DFT results

compound; method; remark; reaction energy for separately adsorbed reactants and products [eV]
Al(N(CH₃)₂)3* + CuI* → Al(N(CH₃)₂)3I* + Cu* on η2-CuAl(001) (axis convention b < c < a), Al/Cu termination; rev-vdW-DF2; this method puts whole depositions too far uphill; 0.34